Computed values

| Crystal | Symmetry | Functional | Remark | Formation energy per atom [eV per atom] |
|---|---|---|---|---|
| Fe6GaAl | P4/mmm | HSE06 | doubtful: it relaxed to a cell whose proportions differ from the given one's by over 8% | -0.15 |
| Ba2 O8 Sr4 Ti1 | #139 | PBEsol | - | -2.84 |
| Ge8 V3 W1 | #71 | r²SCAN | - | -0.05 |
| Pb2ZnSnS4 | R-3m | optB86b-vdW | doubtful: it includes the strain energy of another functional's geometry | -0.60 |